DFT results

SrZrTeO6 in P312 | MACE-MPA-0 (machine-learned potential) | atomic volume 15.6 Å^3/atom